Calculated properties

* AsCa<sub>4</sub>ClS<sub>2</sub> (I4/mmm, tetragonal), P<sub>As</sub> center, 1 in every 4 substituted: r²SCAN+D3(BJ) computed largest E<sub>g</sub> near the Fermi energy 1.680 eV, computed ε(lowest unoccupied) − ε(highest occupied) 1.680 eV